Calculated properties

PBEsol run on MgTlO6I [P312, trigonal], (11-20)-oriented surface, 10.4 Å film finished: electron affinity = 7.03 eV
PBEsol run on Pb4SnTe5 [I4/mmm, tetragonal] finished: energy of formation = -0.36 eV/atom
HSE06 run on Rb2MgHF3 [Immm, orthorhombic], (100)-oriented surface, 4.0 Å film finished: surface energy = 0.28 J/m2
optB86b-vdW run on β-plumbic oxide (remark: doubtful: it includes the strain energy of another functional's geometry) finished: energy of formation = -1.04 eV/atom; vs experiment: formation enthalpy -66.3 kcal/mol, or -0.958 eV/atom (298 K)
r2SCAN run on SrRu2BGe2 [P4/mmm, tetragonal], neutral missing boron atom (V_B), 24-atom cell finished: density of states within about 0.4 eV of the Fermi level = 0.285 states/eV per atom
PBEsol run on TiNb2Si2 [P4/mbm, tetragonal] finished: density of states within about 0.4 eV of the Fermi level = 0.381 states/eV per atom
HSE06 run on Mg2Zn3S4Te [Cm, monoclinic], neutral copper interstitial defect (Cu_i), 30-atom cell finished: theoretical widest gap near the Fermi level = 0.438 eV, net spin moment of the cell = 1 μB, largest spin moment on one atom = 0.058 μB
r2SCAN run on Y2Si2O7 [P21/m], Ti substituting for Y, 1 in 8 finished: net spin moment of the cell = 1 μB, largest spin moment on one atom = 0.781 μB
PBEsol run on Mg4Cu2Zn [R-3m], (0001) surface, 7.0 Å film finished: theoretical band gap = 0.00 eV
BEEF-vdW run on YbNiAl [P-62m, hexagonal], (10-10)-oriented surface, 17.1 Å film (remark: doubtful: it includes the strain energy of another functional's geometry) finished: surface energy = 1.13 J/m2
r2SCAN run on Ag3PS3 [R3c, rhombohedral] finished: density = 5.056 g/cm³, mean distance to the nearest neighbour = 2.267 Å, lattice constant a = 10.45 Å, lattice constant c = 9.395 Å, mean distance from P to its 3 nearest neighbours = 2.143 Å
LDA run on La2Ag2SiSn [P3m1, trigonal], neutral nitrogen interstitial defect (N_i), 24-atom cell, from the pure elements (remark: doubtful: it includes the strain energy of another functional's geometry) finished: defect formation energy = -1.53 eV